| crystal | space group | case | method | remark | result |
|---|---|---|---|---|---|
| Ti5TaCo4 | P4/mmm | - | EAM (force field) | - | volume 14.9 Å^3/atom |
| Hf4NbC2N3(110) surface | I4mm | 6.8-Å-thick slab | DFT-HSE06 | - | computed band-gap energy 0.00 eV |
| antiperovskite Co3CuN | - | B_N defect, 1 of 8 replaced | DFT-r2SCAN | - | substitution energy 1.03 eV |
| ordered Hf0.25Ti0.75S2 | R-3m | - | DFT-PBEsol | - | θD from the mean sound velocity 342.8 K |
| Ca2PdPtIn | C2 | - | r²SCAN+SOC | doubtful: it includes the strain energy of another functional's geometry | formation energy -0.86 eV/atom |
| ordered W0.2Mo0.8N | P-6m2 | P_N defect (site 3 of 3), 1 of 20 replaced | DFT (LDA) | - | density of states within about 0.4 eV of the Fermi energy 0.534 states/eV per atom |
| Al2C | P63/mmc | neutral V_C defect, supercell of 54 atoms | HISS | - | density of states within about 0.4 eV of the Fermi energy 0.139 states/eV per atom |
| Sc5Sb4Se(100) surface | Immm | 8.1-Å-thick slab | DFT-PBEsol | - | γ_surf 1.12 J m-2 |
| CrVP2O8F2 | P-1 | neutral Cr-on-P antisite, 28-atom cell | DFT-HSE06 | - | mean radial shift ⟨Δr⟩ of the defect's first neighbours (negative if inward) 0.088 angstrom; maximum host-atom displacement 0.238 angstrom |
| YCo3 | C2/m | neutral N_i defect, 36-atom supercell, Y-rich conditions | DFT-r2SCAN | doubtful | E_form -0.37 eV |
| Sc4RhPd2Ag | R-3m | - | r²SCAN+D3(BJ) | - | density of states within about 0.2 eV of the Fermi energy 0.558 states/eV per atom |
| Ti3Pd2(101) surface | P4/mmm | 11.2-Å-thick slab | DFT-PBEsol | - | magnetization M 0.16 μ_B/atom |